We ran r²SCAN on Y₃Pd₂Pt (space group P2₁/m) and found that its absorption cross section per unit volume of a small sphere in water from 400 to 700 nm is 20 μm²/μm³ and its absorption cross section per unit volume of a small sphere in water from 700 to 1350 nm is 7.1 μm²/μm³.
We ran r²SCAN on SrCu₅Al₇ (space group Imm2) and found that its absorption cross section per unit volume of a small sphere in water from 400 to 700 nm is 10 μm²/μm³ and its absorption cross section per unit volume of a small sphere in water from 700 to 1350 nm is 4.0 μm²/μm³.
When Y₆SbAs₂S₃ (space group C2/m) is calculated with r²SCAN, the absorption cross section per unit volume of a small sphere in water from 400 to 700 nm is 12 μm²/μm³ and the absorption cross section per unit volume of a small sphere in water from 700 to 1350 nm is 23 μm²/μm³.
We ran r²SCAN on Ba₂Zn₂In (space group Cmmm) and found that its absorption cross section per unit volume of a small sphere in water from 400 to 700 nm is 31 μm²/μm³ and its absorption cross section per unit volume of a small sphere in water from 700 to 1350 nm is 6.8 μm²/μm³.
When CaPdGaGe₂ (space group I-4m2) is calculated with r²SCAN, the absorption cross section per unit volume of a small sphere in water from 400 to 700 nm is 13 μm²/μm³ and the absorption cross section per unit volume of a small sphere in water from 700 to 1350 nm is 6.5 μm²/μm³.
When Ba2Mg4AgGe3 (space group P-4m2) is calculated with r²SCAN, the absorption cross section per unit volume of a small sphere in water from 400 to 700 nm is 13 μm²/μm³ and the absorption cross section per unit volume of a small sphere in water from 700 to 1350 nm is 6.3 μm²/μm³.
We ran r²SCAN on UCo5 (space group R-3m) and found that its absorption cross section per unit volume of a small sphere in water from 400 to 700 nm is 11 μm²/μm³ and its absorption cross section per unit volume of a small sphere in water from 700 to 1350 nm is 3.5 μm²/μm³.
When Li3Ga2 (space group R-3m) is calculated with r²SCAN, the absorption cross section per unit volume of a small sphere in water from 400 to 700 nm is 9.6 μm²/μm³ and the absorption cross section per unit volume of a small sphere in water from 700 to 1350 nm is 12 μm²/μm³.
We ran r²SCAN on Pd5InSn (space group P4/mmm) and found that its absorption cross section per unit volume of a small sphere in water from 400 to 700 nm is 19 μm²/μm³ and its absorption cross section per unit volume of a small sphere in water from 700 to 1350 nm is 3.8 μm²/μm³.
When Ca₈MgPt₂ (space group C2/m) is calculated with r²SCAN, the absorption cross section per unit volume of a small sphere in water from 400 to 700 nm is 52 μm²/μm³ and the absorption cross section per unit volume of a small sphere in water from 700 to 1350 nm is 6.1 μm²/μm³.
We ran r2SCAN+rVV10 on Ba₆Bi₂NS (space group Fm-3m) and found that its absorption cross section per unit volume of a small sphere in water from 400 to 700 nm is 9.7 μm²/μm³ and its absorption cross section per unit volume of a small sphere in water from 700 to 1350 nm is 6.8 μm²/μm³.
We ran r²SCAN on Sc₃Zn₂Al₂ (space group C2/m) and found that its absorption cross section per unit volume of a small sphere in water from 400 to 700 nm is 14 μm²/μm³ and its absorption cross section per unit volume of a small sphere in water from 700 to 1350 nm is 4.9 μm²/μm³.
We ran r²SCAN on CrRh₂Au (space group P4/mmm) and found that its absorption cross section per unit volume of a small sphere in water from 400 to 700 nm is 11 μm²/μm³ and its absorption cross section per unit volume of a small sphere in water from 700 to 1350 nm is 2.5 μm²/μm³.
We ran r²SCAN on AgAu4Sn (space group C2/m) and found that its absorption cross section per unit volume of a small sphere in water from 400 to 700 nm is 20 μm²/μm³ and its absorption cross section per unit volume of a small sphere in water from 700 to 1350 nm is 2.6 μm²/μm³.
When VNiAl (space group Cmcm) is calculated with r²SCAN, the absorption cross section per unit volume of a small sphere in water from 400 to 700 nm is 13 μm²/μm³ and the absorption cross section per unit volume of a small sphere in water from 700 to 1350 nm is 5.0 μm²/μm³.
We ran r2SCAN+rVV10 on Sr₂La₄P₃O₂ (space group I4/mmm) and found that its absorption cross section per unit volume of a small sphere in water from 400 to 700 nm is 9.1 μm²/μm³ and its absorption cross section per unit volume of a small sphere in water from 700 to 1350 nm is 13 μm²/μm³.
We ran r2SCAN+rVV10 on La₄GeTeSe₂ (space group P2/m) and found that its absorption cross section per unit volume of a small sphere in water from 400 to 700 nm is 16 μm²/μm³ and its absorption cross section per unit volume of a small sphere in water from 700 to 1350 nm is 15 μm²/μm³.
We ran r²SCAN on Mg₂Au (space group P-62m) and found that its absorption cross section per unit volume of a small sphere in water from 400 to 700 nm is 12 μm²/μm³ and its absorption cross section per unit volume of a small sphere in water from 700 to 1350 nm is 2.6 μm²/μm³.
When MgCuAgAu (space group P4/nmm) is calculated with r²SCAN, the absorption cross section per unit volume of a small sphere in water from 400 to 700 nm is 33 μm²/μm³ and the absorption cross section per unit volume of a small sphere in water from 700 to 1350 nm is 1.5 μm²/μm³.
We ran r²SCAN on Y3Au2Zn3 (space group Cmcm) and found that its absorption cross section per unit volume of a small sphere in water from 400 to 700 nm is 30 μm²/μm³ and its absorption cross section per unit volume of a small sphere in water from 700 to 1350 nm is 4.3 μm²/μm³.
We ran r²SCAN on Sc₈C₃O₃N (space group R-3m) and found that its absorption cross section per unit volume of a small sphere in water from 400 to 700 nm is 15 μm²/μm³ and its absorption cross section per unit volume of a small sphere in water from 700 to 1350 nm is 7.8 μm²/μm³.
We ran r²SCAN on YNi₂Al (space group Pmmn) and found that its absorption cross section per unit volume of a small sphere in water from 400 to 700 nm is 22 μm²/μm³ and its absorption cross section per unit volume of a small sphere in water from 700 to 1350 nm is 5.0 μm²/μm³.
We ran r2SCAN+rVV10 on AlSnSe2 (space group I4/mcm) and found that its absorption cross section per unit volume of a small sphere in water from 400 to 700 nm is 16 μm²/μm³ and its absorption cross section per unit volume of a small sphere in water from 700 to 1350 nm is 7.0 μm²/μm³.
We ran r²SCAN on Yb₇Ni₄InGe₁₂ (space group P4/m) and found that its absorption cross section per unit volume of a small sphere in water from 400 to 700 nm is 13 μm²/μm³ and its absorption cross section per unit volume of a small sphere in water from 700 to 1350 nm is 5.4 μm²/μm³.
We ran r²SCAN on Er₅Si₃C (space group P6₃/mcm) and found that its absorption cross section per unit volume of a small sphere in water from 400 to 700 nm is 15 μm²/μm³ and its absorption cross section per unit volume of a small sphere in water from 700 to 1350 nm is 6.4 μm²/μm³.
We ran r²SCAN on Y2ScRhGa3Ge2 (space group Amm2) and found that its absorption cross section per unit volume of a small sphere in water from 400 to 700 nm is 10 μm²/μm³ and its absorption cross section per unit volume of a small sphere in water from 700 to 1350 nm is 2.9 μm²/μm³.
We ran r²SCAN on Hf₂ZrIrCu₂Al₃ (space group Amm2) and found that its absorption cross section per unit volume of a small sphere in water from 400 to 700 nm is 15 μm²/μm³ and its absorption cross section per unit volume of a small sphere in water from 700 to 1350 nm is 5.7 μm²/μm³.
When SrRhSi (space group P4/nmm) is calculated with r2SCAN+rVV10, the absorption cross section per unit volume of a small sphere in water from 400 to 700 nm is 26 μm²/μm³ and the absorption cross section per unit volume of a small sphere in water from 700 to 1350 nm is 8.0 μm²/μm³.
When PdCu₅Au₆ (space group Immm) is calculated with r²SCAN, the absorption cross section per unit volume of a small sphere in water from 400 to 700 nm is 27 μm²/μm³ and the absorption cross section per unit volume of a small sphere in water from 700 to 1350 nm is 3.3 μm²/μm³.
We ran r²SCAN on Ti₅Fe₄In (space group P4/mmm) and found that its absorption cross section per unit volume of a small sphere in water from 400 to 700 nm is 12 μm²/μm³ and its absorption cross section per unit volume of a small sphere in water from 700 to 1350 nm is 5.3 μm²/μm³.
We ran r²SCAN on Mg₅Ag₆Zn (space group Immm) and found that its absorption cross section per unit volume of a small sphere in water from 400 to 700 nm is 13 μm²/μm³ and its absorption cross section per unit volume of a small sphere in water from 700 to 1350 nm is 2.6 μm²/μm³.
We ran r²SCAN on Sc₄AuPSe₂ (space group P2/m) and found that its absorption cross section per unit volume of a small sphere in water from 400 to 700 nm is 19 μm²/μm³ and its absorption cross section per unit volume of a small sphere in water from 700 to 1350 nm is 12 μm²/μm³.